At the r²SCAN+rVV10 level, ZrSnTe4 (Imm2) shows a formation energy of -0.61 eV/atom.